Computed values

1. HfS3 [P21/m], uniaxial [001] strain of -2%: PBE+D3(BJ) longest distance from Hf to its first shell of neighbours 2.678 Å, mean transverse strain 0.275 %
2. CdHgTe2 [P4/mmm], +0.75% uniaxial strain along [001]: PBE density of states within about 0.2 eV of the Fermi level 0.460 states/eV per atom